Calculated properties

Task: estimate the ωB97M-V//r2SCAN+rVV10 result for the reaction C5H15N2OSi* + H* → C5H16N2OSi at a full inhibitor layer of tris(dimethylamino)(methyl)silane (bound by SiMe(NMe2)3 + H* → SiC5H15N2* + C2H7N; 0.7 per nm²) on methylated amorphous SiO2 (a model of SiOCH), with 2.8 Si-CH3 and 1.4 OH per nm² (1.45 nm² cell) (remark: r2SCAN+rVV10 missed its lab check on layers' densities and losses; a higher saddle may lie on the way; from a constrained structure, not a true saddle; one patch of a glass that a learned potential made; the saddle may be that of another motion; the slab may have a lower form).
Answer: activation barrier 6.04 eV

Q: What does ωB97M-V//r2SCAN+rVV10 with a CCSD(T) cluster correction give for the etch step (*Si)GeH3 → *SiH + GeH2(g) (GeH2 leaving) on Si(111):H with one H per top Si (1.15 nm² cell) (remark: r2SCAN+rVV10 missed its lab check on barriers; a lower path may exist; the products lie above the transition state; the saddle covers only part of the step)?
A: The activation energy is 1.58 eV and the overall barrier including desorption (largest rise from any state to a later one) is 2.13 eV.

Task: estimate the optB88-vdW//r2SCAN+rVV10 result for the reaction O-H* + MoO2(acac)2 → O-MoO2(acac)* + Hacac (MoO2(acac)2 = bis(acetylacetonato)dioxomolybdenum) on β-Si3N4(0001) surface with OH and NH densities of 6.0 and 6.0 nm⁻², respectively (1.50 nm² cell) (remark: r2SCAN+rVV10 missed its lab check on barriers; the slab has a lower form).
Answer: barrier height measured from the adsorbed state 0.65 eV and transition-state energy relative to the separated reactants -0.90 eV

Q: What does rev-vdW-DF2//r2SCAN+rVV10 give for the reaction H* + H* → H2(g) (recombinative desorption; both atoms leave one Ge atom) with both atoms from the first of two neighbouring top atoms that aren't dimerised (GeH-H and GeH-H) on H-covered Si(001)-2×1, with its top layer of Ge (2.36 nm² cell) (remark: r2SCAN+rVV10 missed its lab check on barriers)?
A: The activation energy is 1.53 eV and the reverse activation energy from the adsorbed products is 0.63 eV.